Ti2O3(C2O4) [C2/m] / r2SCAN+rVV10 / formation energy: -2.33 eV/atom